With rSCAN, we obtain for ordered Hf₀.₅Zr₀.₅Ni₃ (P6̄m2) a DOS near E_F (about ±0.2 eV) of 0.258 states/eV per atom.